DFT results

| formula | case | theory | remark | e²qQ/h of ⁴⁷Ti [MHz] | quadrupole asymmetry parameter |
|---|---|---|---|---|---|
| rutile TiO2 | Mo-on-Ti substitution, charge 0, spin 1, about C2h symmetry, nucleus: Ti with 6 O at 1.93 to 2.00 Å, 3.59 Å from the atom with the most spin, mean of 2 alike | HSE06 hybrid DFT | not checked against measurements | -17.9 | 0.27 |